First-principles data

FeHfGe(1 0 0) slab in I4/mmm, 7.5 Å thick
functional: r²SCAN
density of electronic states g(E) within roughly 0.2 eV on either side of the Fermi level: 0.785 states/eV per atom
spin polarization around the Fermi energy: -15.82 %
largest local spin magnetic moment μ_spin: 2.657 μ_B

Pt2MnZr, (100)-oriented film, thickness ≈ 8 Å, Ti substituted for the outermost Mn
functional: GGA-PBEsol
remark: doubtful
density of electronic states g(E) within roughly 0.2 eV on either side of the Fermi level: 0.791 states/eV per atom
spin polarization around the Fermi energy: -28.31 %
largest local spin magnetic moment μ_spin: 3.178 μ_B

Rh2TiSi(1 0 0) slab in I4/mmm, 7.8 Å thick
functional: rVV10
density of electronic states g(E) within roughly 0.2 eV on either side of the Fermi level: 0.670 states/eV per atom

Ni3In in P63/mmc, (10-10) surface, 13.7 Å film
functional: HSE
density of electronic states g(E) within roughly 0.2 eV on either side of the Fermi level: 0.288 states/eV per atom
spin polarization around the Fermi energy: -7.82 %
largest local spin magnetic moment μ_spin: 0.967 μ_B

Mo3V2Nb4(11-20) slab in P-3m1, 6.7 Å thick
functional: r²SCAN
remark: doubtful
density of electronic states g(E) within roughly 0.2 eV on either side of the Fermi level: 1.235 states/eV per atom

Zn2PdBa(0 0 1) slab in Cmcm, 15.1 Å thick
functional: r²SCAN
density of electronic states g(E) within roughly 0.2 eV on either side of the Fermi level: 0.494 states/eV per atom

Os2YSi2 in I4/mmm
functional: r²SCAN+SOC
density of electronic states g(E) within roughly 0.2 eV on either side of the Fermi level: 0.558 states/eV per atom

VWAsP in Pmn21, (100) surface, 9.8 Å film
functional: SG4
density of electronic states g(E) within roughly 0.2 eV on either side of the Fermi level: 0.652 states/eV per atom

Pd4AuIn in C2/m, (100) surface, 12.6 Å film
functional: LDA
density of electronic states g(E) within roughly 0.2 eV on either side of the Fermi level: 0.615 states/eV per atom

TiPd2Sn, (110) film, about 9 Å thick, with Ni for the outermost Pd
functional: HSE
density of electronic states g(E) within roughly 0.2 eV on either side of the Fermi level: 0.511 states/eV per atom

NiPd2(0 0 1) slab in Immm, 12.2 Å thick
functional: HISS
density of electronic states g(E) within roughly 0.2 eV on either side of the Fermi level: 0.266 states/eV per atom
spin polarization around the Fermi energy: -23.45 %

Rh5Ru4 in I4/mmm
functional: r²SCAN
density of electronic states g(E) within roughly 0.2 eV on either side of the Fermi level: 0.905 states/eV per atom